## NiTeO2 (P1, no. 1)
r²SCAN results
largest spin moment on one atom: 1.399 μB

## Cs2ZnSi (Cmcm), (010) surface, 7.8 Å film
PBEsol results
remark: doubtful
work function: 1.56 eV

## Na2HgF4 (C2/m, no. 12), (001) slab, slab thickness = 5.1 Å
vdW-DF3-opt2 results
calculated smallest direct gap: 2.592 eV

## Nb4V2C3, (10-10)-oriented film, thickness ≈ 9 Å, indexed as {11-20} in the underlying hexagonal cell
r²SCAN results
work function: 3.38 eV

## Co3NiAg2Al15 (Cm)
SOGGA11 results
density of states within about 0.4 eV of the Fermi level: 0.465 states/eV per atom
spin polarisation near the Fermi level: -8.79 %
largest spin moment on one atom: 0.457 μB

## Cu2CrSe4 (I-42m), sheet, 1 layer
HISS results
ionization energy: 5.63 eV

## Rb2Cu2HfTe4 (C222, no. 21)
PBEsol results
bulk modulus: 26 GPa

## YSc2CuAl3Ge2 (Amm2)
PET-MAD-S 1.6 (machine-learned potential) results
energy of formation: -0.70 eV/atom

## Mn2NiO8 (P-3), sheet, 3 layers
r2SCAN+rVV10 results
largest spin moment on one atom: 1.492 μB

## Mg3Rh2PdIn3 (P-62m, no. 189), Cu-on-Rh substitution, 1 out of 6
r2SCAN+rVV10 results
substitution energy: 1.11 eV

## ZrMo2Ga4 (I4/mmm, no. 139)
PET-OMat-S (machine-learned potential) results
bulk modulus: 143 GPa

## antifluorite dimagnesium carbide, Y-on-Mg substitution, 1 out of 32
EV93 results
remark: doubtful: the moment doesn't fit the electron count, so bands are partly filled on this k-mesh
net spin moment of the cell: 0.772 μB
largest spin moment on one atom: 0.049 μB

## UTcC2 (Pnma, no. 62), (001) slab, slab thickness = 16.4 Å
PBEsol results
surface energy: 3.00 J/m2

## La2Ni4InGa3 (P-4m2, no. 115), neutral antisite Ga on the La sublattice, supercell of 30 atoms
r²SCAN results
mean outward shift of the defect site's first shell of neighbours: -0.032 Å
largest shift of a host atom: 0.194 Å

## TlSe-type KInS2
PBEsol+D3 results
mean electron mass: 0.26 m_e

## Sr4YPt4 (C2/m)
PBEsol results
volume: 26.6 Å³/atom

## tetragonal silver tantalate, (101) slab, slab thickness = 4.8 Å
PET-OMAD-S (machine-learned potential) results
surface energy: 0.59 J/m2

## Ti5O2 (C2/c, no. 15), (001) slab, slab thickness = 5.4 Å
PBEsol results
surface energy: 2.19 J/m2

## CoPd2Ni (P-6m2, no. 187)
PBEsol results
density of states within about 0.4 eV of the Fermi level: 1.302 states/eV per atom
spin polarisation near the Fermi level: -69.68 %
largest spin moment on one atom: 2.000 μB

## SrAc2S2H4 (I4/mmm, no. 139), (100) slab, slab thickness = 6.2 Å
r²SCAN results
calculated band gap: 1.14 eV

## In2GaTe2Se (I4mm), neutral Ga vacancy, 30-atom cell, from the pure elements
HSE06 results
remark: doubtful: it includes the strain energy of another functional's geometry
defect formation energy: -0.01 eV

## CaPdAlSi2 (I-4m2, no. 119), (100) slab, slab thickness = 8.1 Å
MACE-MPA-0 (machine-learned potential) results
surface energy: 1.06 J/m2

## La2Pd6B (R-3m, no. 166)
r2SCAN+SOC results
remark: doubtful: it includes the strain energy of another functional's geometry
energy of formation: -0.77 eV/atom

## CaIrPtSi2 (P4/nmm, no. 129), (100) slab, slab thickness = 4.1 Å
HSE06 results
work function: 4.10 eV